DFT results

1. Pt3Pd2Ga (space group C2/m), (010) surface, 8.4 Å film: HISS work function 5.11 eV
2. hexagonal Hf$_{2}$Fe$_{3}$Sn intermetallic (space group P6$_{3}$/mmc, #194), (10$\bar{1}$0) slab, t$_{film}$ = 13.1 Å: DFT-PBEsol work function 4.03 eV